DFT results

LaLu5IrTe2 (Amm2) by optPBE-vdW (remark: doubtful: the cell and its end members may not have kept one structure) => excess enthalpy over a mechanical mixture of P$\bar{6}$2m La$_6$IrTe$_2$ and P$\bar{6}$2m Lu$_6$IrTe$_2$ 50.75 meV atom⁻¹